When the reaction Rh(C2H4)2(acac)* → Rh(C2H4)(acac)* + C2H4* on Rh(111) precovered with 10.2 Si per nm² (1.57 nm² cell, acac: acetylacetonate) is calculated with r2SCAN+rVV10//rev-vdW-DF2 (remark: the same calculation in rev-vdW-DF2 missed its lab check on clean surfaces' barriers; no saddle was found on the path; the slab's lower magnetic state isn't used; the clean surface's value is doubtful; further bonds break past the saddle; it binds differently on the clean surface), the energy of the proposed path's top less that on the clean surface, both relative to the gas is -0.88 eV. We ran RPBE//rev-vdW-DF2 on the reaction AlH3(N(CH3)3)* → AlH2(N(CH3)3)* + H* on Al-terminated γ-TiAl(110) precovered with 6.6 I per nm² (supercell area of 1.37 nm²) (remark: the surface itself rearranges; the layer rearranges into a higher form than its reference, and a lower one may exist; may include a further rebuilding of the surface; no saddle was found on the path; it binds differently on the clean surface; the top lies below the separated reactants or products) and found that its energy of the proposed path's top less that on the clean surface, both relative to the gas is 1.20 eV. When the reaction Ni(CH2CHCH2)(Cp)* → Ni(Cp)* + CH2CHCH2* on Ni-terminated δ-Ni2Si(100) (axes b < a < c) precovered with 22.9 Ni per nm² (supercell area of 1.05 nm²) is calculated with RPBE//rev-vdW-DF2 (remark: the barrier may be too high, as the path starts above the reactants' lowest state; the program warned about an electronic state; no saddle was found on the path; the clean surface's value is doubtful), the energy of the proposed path's top less that on the clean surface, both relative to the gas is -0.24 eV.